DFT results

Crystal, Symmetry, System, Method, Remark, Energy of substitution [eV]
monoclinic gold silver indium antimonide (Au₇AgIn₂Sb₂), #12, "Bi at the Sb position, 1 of 4 replaced", r²SCAN+SOC, doubtful: it includes the strain energy of another functional's geometry, 0.21
orthorhombic hafnium molybdenum platinum silicide (Hf₂MoPtSi₂), #26, "Sn at the Si position (site 1 of 2), 1 of 8 replaced", DFT (r2SCAN), -, 1.59
SnGe2Si9, Cm, "Ga substituting for Sn, 1 in 4", MACE-MPA-0 (machine-learned potential), -, -0.25
orthorhombic strontium hafnium oxide (SrHfO₃), #63, "Ba at the Sr position (8-fold site), 1 of 8 replaced", DFT (r2SCAN), -, 0.12
Ta2Nb3Ru5, P2/m, "Hf substituting for Ta, 1 in 6", DFT (r2SCAN), -, -0.35
NiV2Se6, C2/m, "Ti substituting for V, 1 in 6", rVV10, -, -0.94
orthorhombic ordered In₀.₇₅Ga₀.₂₅As₀.₇₅Sb₀.₂₅, #25, "Si at the As position (next to 2 Ga and 2 In), 1 of 12 replaced", BEEF-vdW, doubtful, 1.21
orthorhombic strontium gold zinc silicide (Sr₂Au₄ZnSi₃), #21, "Ge at the Si position (5-fold site), 1 of 9 replaced", DFT (PBEsol), -, 0.02